Computed values

| Compound | System | Theory | Remark | Result |
|---|---|---|---|---|
| (100) face of germanium in the 2×1 reconstruction, with each dimer passivated by one OH and one H and OH confined to one side of the row | etch step (*Ge)2(*GeH)Ge(OH) + HF(g) + HF(g) → (*Ge)2GeF(OH) + *GeH2 + HF(g) (HF breaking the Ge-Ge dimer bond, with a second HF as the proton's relay), at the Ge coordinated before reaction to one O (1.80 Å) and three Ge (2.44, 2.45, 2.51 Å), the 2.51 Å bond breaking, 1.28 nm² cell | transition-state theory on HSE06-D3(BJ)//r2SCAN+rVV10 | r2SCAN+rVV10 missed its lab check on barriers; the relay never takes the proton | log10 of the rate constant in s⁻¹ for reaction from the adsorbed state at 25 °C -16.4; log10 of the rate constant in s⁻¹ for reaction from the adsorbed state at 250 °C -3.4; log10 of the rate constant in s⁻¹ for reaction from the adsorbed state at 600 °C 3.6 |
| clean GaSb(110) | reaction GaCl3(g) → GaCl2* + Cl* (dissociative adsorption; GaCl2 goes to the Sb atom and Cl to the Ga atom) at two bonded surface atoms (bare Ga and bare Sb), 1.58 nm² cell | transition-state theory on r2SCAN+rVV10 | this method missed its lab check on barriers | log10 of the rate constant in s⁻¹ from the adsorbed state at 400 °C 6.4; log10 of the rate constant in s⁻¹ from the adsorbed state at 550 °C 7.6; log10 of the rate constant in s⁻¹ from the adsorbed state at 700 °C 8.4 |
| Si0.5Ge0.5(100) p(2×2), clean, with buckled (asymmetric) dimers | etch step (*Ge)(*GeCl)(*Si)SiCl → (*Ge)(*Si)SiCl2 + *Ge (Cl moving from its neighbour; once the site has reacted with 1 Cl2), lateral cell size: 1.22 nm² | transition-state theory on rev-vdW-DF2//r2SCAN+rVV10 | r2SCAN+rVV10 missed its lab check on barriers; one random arrangement of the alloy | decadic logarithm of the rate coefficient in s⁻¹ for passage over the barrier at 25 °C -4.7; decadic logarithm of the rate coefficient in s⁻¹ for passage over the barrier at 250 °C 2.9; decadic logarithm of the rate coefficient in s⁻¹ for passage over the barrier at 600 °C 6.9 |
| OH-covered a-SiO2 with 4.1 OH nm⁻² | reaction O-H* + O-NbCl4* → (O)2NbCl3* + HCl (later ligand exchange; following O-H* + NbCl5 → O-NbCl4* + HCl; the grafted Nb is bonded to one O and one OH of the surface), 1.45 nm² simulation cell | transition-state theory on r2SCAN+rVV10 | this method missed its lab check on barriers; a higher saddle may lie on the way; one patch of a glass that a learned potential made; the products lie above the transition state | common logarithm of the reaction rate constant over the barrier (s⁻¹) at T = 100 °C 5.9; common logarithm of the reaction rate constant over the barrier (s⁻¹) at T = 200 °C 7.2; common logarithm of the reaction rate constant over the barrier (s⁻¹) at T = 300 °C 8.1; common logarithm of the reaction rate constant over the barrier (s⁻¹) at T = 400 °C 8.7 |
| clean Al(111) | reaction AlMe2* → AlMe* + Me* (further dissociation; following AlMe3 → AlMe2* + Me*; the grafted Al is bonded to two Al of the surface), 1.10 nm² simulation cell | transition-state theory on RPBE//r2SCAN+rVV10 | not checked against measurements | common logarithm of the reaction rate constant over the barrier (s⁻¹) at T = 100 °C 6.6; common logarithm of the reaction rate constant over the barrier (s⁻¹) at T = 200 °C 7.7; common logarithm of the reaction rate constant over the barrier (s⁻¹) at T = 300 °C 8.4; common logarithm of the reaction rate constant over the barrier (s⁻¹) at T = 400 °C 8.9 |
| uncovered amorphous Al2O3 surface | ligand transfer O* + COCl2 → O-COCl* + Cl*, which hands Cl to a top Al atom (originally bonded to 3 O), in-plane supercell area: 1.11 nm2 | transition-state theory on RPBE//r2SCAN+rVV10 | not checked against measurements; a higher saddle may lie on the way; one patch of a glass that a learned potential made; the ligand ends on another atom; the saddle covers only a later part of the step | log10 of the rate constant (s⁻¹) from the adsorbed state at 150 °C 5.1; log10 of the rate constant (s⁻¹) from the adsorbed state at 250 °C 6.6; log10 of the rate constant (s⁻¹) from the adsorbed state at 350 °C 7.6 |
| hydroxylated rutile SnO2(110), with 4.7 terminal OH and 4.7 bridging OH per nm² | reaction O-H* + SnH4 → O-SnH3* + H2 (first ligand exchange), 1.29 nm² cell | transition-state theory on r2SCAN+rVV10 | this method missed its lab check on barriers; sensitive to the slab's thickness | log10 of the rate constant in s⁻¹ from the adsorbed state at 300 °C 4.2; log10 of the rate constant in s⁻¹ from the adsorbed state at 400 °C 5.3 |
| otherwise hydrogen-covered InN(0001) surface | reaction B(C2H5)3(g) + NH2* → NH(B(C2H5)2)* + C2H6(g) (exchange with a surface group; the two bonds swap partners) at a surface In atom, 0.75 ML H coverage, H on an adjacent In, 1.30 nm² surface cell | transition-state theory on RPBE//r2SCAN+rVV10 | not checked against measurements; the surface rearranged as it relaxed | base-10 logarithm of the rate constant (s⁻¹) at 400 °C, with an intermediate as the initial state 3.7; base-10 logarithm of the rate constant (s⁻¹) at 550 °C, with an intermediate as the initial state 5.4; base-10 logarithm of the rate constant (s⁻¹) at 700 °C, with an intermediate as the initial state 6.6 |
| otherwise unpassivated InP(110) surface | reaction In(CH3)2* → InCH3* + CH3* (decomposition of an adsorbed fragment; the group's CH3 moves to a surface In atom that is bonded to its site, and its In atom bonds to a surface In atom that is bonded to its site) at two bonded surface atoms (In-CH3 and P-In(CH3)2), 1.47 nm² simulation cell | transition-state theory on ωB97M-V//r2SCAN+rVV10 | r2SCAN+rVV10 missed its lab check on barriers; the surface rearranged as it relaxed; this method's largest rise lies between other states | common logarithm of the rate constant in s⁻¹ for going from the path's initial state over the barrier at 400 °C 8.3; common logarithm of the rate constant in s⁻¹ for going from the path's initial state over the barrier at 550 °C 9.1; common logarithm of the rate constant in s⁻¹ for going from the path's initial state over the barrier at 700 °C 9.7 |
| clean InAs(110) | reaction Zn(C2H5)2(g) → ZnC2H5* + C2H5* (dissociative adsorption; ZnC2H5 goes to the As atom and C2H5 to the In atom) at two bonded surface atoms (bare In and bare As), 1.57 nm² cell | transition-state theory on r2SCAN+rVV10 | this method missed its lab check on barriers | log10 of the rate constant in s⁻¹ from the adsorbed state at 400 °C 9.5; log10 of the rate constant in s⁻¹ from the adsorbed state at 550 °C 10.0; log10 of the rate constant in s⁻¹ from the adsorbed state at 700 °C 10.3 |
| bare GaP(110) | etch step *GaF2 + F2(g) → *GaF2-F + F (on 1 P), where F is shared with Ga (F2 splitting its F-F bond; once the site has reacted with 2 F2), 1.25 nm² cell | transition-state theory on rev-vdW-DF2//r2SCAN+rVV10 | not checked against measurements; a barrierless path may exist; a higher saddle may lie on the way; a lower path may exist; a surface atom is also pulled from its site; the molecule first splits at other atoms; the saddle covers only a later part of the step | barrier-crossing rate constant from the first point on the reaction path at 25 °C, expressed as log10(k/s⁻¹) 4.4; barrier-crossing rate constant from the first point on the reaction path at 250 °C, expressed as log10(k/s⁻¹) 7.9; barrier-crossing rate constant from the first point on the reaction path at 600 °C, expressed as log10(k/s⁻¹) 9.8 |
| OH-covered a-InGaZnO4 with 6.9 OH nm⁻² | reaction O-H* + O-Ta(NtBu)(NEt2)2* → (O)2Ta(NtBu)(NEt2)* + HNEt2 (later ligand exchange; following O-H* + Ta(NtBu)(NEt2)3 → O-Ta(NtBu)(NEt2)2* + HNEt2; the grafted Ta is bonded to two O of the surface), 1.16 nm² simulation cell | transition-state theory on RPBE//r2SCAN+rVV10 | r2SCAN+rVV10 missed its lab check on barriers; a higher saddle may lie on the way; a lower path may exist; one patch of a glass that a learned potential made | common logarithm of the reaction rate constant over the barrier (s⁻¹) at T = 100 °C 3.2; common logarithm of the reaction rate constant over the barrier (s⁻¹) at T = 200 °C 5.1; common logarithm of the reaction rate constant over the barrier (s⁻¹) at T = 300 °C 6.3; common logarithm of the reaction rate constant over the barrier (s⁻¹) at T = 400 °C 7.2 |
| otherwise H-passivated Ge(001)-2×1 surface | reaction Br* + H* → HBr(g) (recombinative desorption) at neighbouring atoms of two dimers in one row (Ge-Br and Sn-H), 2.56 nm² simulation cell | transition-state theory on rev-vdW-DF2//r2SCAN+rVV10 | r2SCAN+rVV10 missed its lab check on barriers; the products lie above the transition state; the saddle may be that of another motion | common logarithm of the reaction rate constant over the barrier (s⁻¹) at T = 300 °C 1.9; common logarithm of the reaction rate constant over the barrier (s⁻¹) at T = 400 °C 3.8; common logarithm of the reaction rate constant over the barrier (s⁻¹) at T = 500 °C 5.1 |
| β-Si3N4(0001) with 6.0 F and 6.0 NH per nm² | ligand transfer F* + Ga(NMe2)3 → NMe2* + GaF(NMe2)2, which hands NMe2 to a top Si atom (originally bonded to 3 N and 1 F), 1.50 nm² cell | transition-state theory on r2SCAN+rVV10 | this method missed its lab check on barriers | log10 of the rate constant (s⁻¹) from the adsorbed state at 150 °C -1.9; log10 of the rate constant (s⁻¹) from the adsorbed state at 250 °C 0.5; log10 of the rate constant (s⁻¹) from the adsorbed state at 350 °C 2.2 |
| Si(100)-(2×1):H (one H per dimer atom) | reaction Si-H* + PCl3 → Si-PCl2* + HCl (ligand exchange on a hydrogen-ended surface), computational cell spanning 1.18 nm^2 | transition-state theory on HSE06-D3(BJ)//r2SCAN+rVV10 | not checked against measurements; a lower path may exist | log10 of the rate constant (s⁻¹) for reaction from the adsorbed state at 300 °C -4.0; log10 of the rate constant (s⁻¹) for reaction from the adsorbed state at 400 °C -1.5 |
| otherwise hydrogen-covered Al0.5Ga0.5N(0001) surface | reaction NH2* + H* → NH3(g) (recombinative desorption) at two neighbouring top atoms (Ga-NH2 and Ga-H), three in four outer atoms covered by H, A = 1.02 nm² | transition-state theory on RPBE//r2SCAN+rVV10 | r2SCAN+rVV10 missed its lab check on barriers; one random arrangement of the alloy; the products lie above the transition state; the surface rearranged as it relaxed | log₁₀ of the barrier-crossing rate constant (s⁻¹) starting from the initial state at 700 °C 5.7; log₁₀ of the barrier-crossing rate constant (s⁻¹) starting from the initial state at 900 °C 7.1; log₁₀ of the barrier-crossing rate constant (s⁻¹) starting from the initial state at 1100 °C 8.1 |
| As-dimer-terminated GaAs(100)-(2×2) with one H per dimer | etch step *Ga + *AsH + HF(g) + HF(g) → *Ga-F + *AsH-H + HF(g) (HF splitting its H-F bond over Ga and AsH, with a second HF as the proton's relay), in-plane supercell area: 1.28 nm2 | transition-state theory on ωB97M-V//r2SCAN+rVV10 | not checked against measurements | log10 of the rate constant (s⁻¹) from the adsorbed state at 25 °C -5.4; log10 of the rate constant (s⁻¹) from the adsorbed state at 250 °C 2.1; log10 of the rate constant (s⁻¹) from the adsorbed state at 600 °C 6.1 |
| 4H-SiC(0001), with one OH on each top Si atom | reaction O-H* + WF6 → O-WF5* + HF (first ligand exchange), 0.98 nm² cell | transition-state theory on rev-vdW-DF2//r2SCAN+rVV10 | r2SCAN+rVV10 missed its lab check on barriers; a lower path may exist; on the hexagonally stacked one of this polytype's two terraces | log10 of the rate constant in s⁻¹ from the adsorbed state at 300 °C 2.8; log10 of the rate constant in s⁻¹ from the adsorbed state at 400 °C 3.9 |